DFT results

gas-phase dissociative ionization e⁻ + Rh(C5Me5)(cod) → Rh(cod) + C5Me5⁺ + 2 e⁻, cod: 1,5-cyclooctadiene | ωB97M-V//ωB97X-D3(BJ) (remark: not checked against measurements) | reaction threshold energy from thermochemistry at 0 K 10.79 eV